Q: What does GGA-PBE give for the (10-10) facet of epsilon-tantalum nitride (P-62m, #189) (7.5 Å thick film)?
A: The density of states within about 0.2 eV of the Fermi level is 0.367 states/eV per atom.

Task: estimate the AM05 result for the (001) surface of CoNi2Si6 (Immm) (22.6 Å film).
Answer: density of states within about 0.2 eV of the Fermi level 0.185 states/eV per atom

Q: What does GGA-PBEsol give for the (100) facet of PtCu (C2/m, #12) (6.6 Å thick film)?
A: The density of states within about 0.2 eV of the Fermi level is 0.914 states/eV per atom.

Task: estimate the vdW-DF2 result for a two-dimensional (2D) nanosheet of TiSSe (P3m1, #156) (2 monolayers).
Answer: density of states within about 0.2 eV of the Fermi level 0.221 states/eV per atom

Task: estimate the GGA-PBEsol result for the (010) facet of FeB-type YNi (4.1 Å thick film) (remark: doubtful).
Answer: density of states within about 0.2 eV of the Fermi level 0.509 states/eV per atom

Task: estimate the GGA-PBEsol result for the (001) facet of CrB-type scandium monosilicide (9.1 Å thick film).
Answer: density of states within about 0.2 eV of the Fermi level 0.524 states/eV per atom

Task: estimate the PBE+U result for the (11-20) facet of PtCoOSe (R3m, #160) (4.7 Å thick film).
Answer: density of states within about 0.2 eV of the Fermi level 0.522 states/eV per atom

Task: estimate the GGA-PBEsol result for the (001) facet of GaNbSi2 (P2_1, #4) (15.0 Å thick film).
Answer: density of states within about 0.2 eV of the Fermi level 0.382 states/eV per atom